DFT results

SG4 predicts that the CaSc2Zn9(100) surface in No. 12 (4.3 Å thick film) has a DOS within ~0.2 eV of EF of 0.933 states/eV per atom.
r²SCAN+D3(BJ) gives a freestanding sheet of PdSnSe4 in No. 10 (1 layer thick) a cleavage energy of 0.40 J/m^2.